DFT results

Task: estimate the PET-OMat-S (machine-learned potential) result for orthorhombic MgSn3O4 (No. 38).
Answer: bulk modulus K 61 GPa

Q: What does DFT (PBE) give for rhombohedral Ti4C3N (No. 166) (-2% (0001) biaxial strain)?
A: The strain component in the direction normal to (0001) is 1.032 %.

Task: estimate the DFT (PBE) result for tetragonal SrZrO3 (No. 99) (under 9 GPa pressure).
Answer: change in cell volume -5.565 %

Task: estimate the DFT (PBEsol) result for tetragonal Ca2Pb3Si3 (No. 115).
Answer: cell parameter a 4.514 Å, c 9.091 Å, ρ 7.048 g/cc and average nearest-neighbor distance 3.132 Å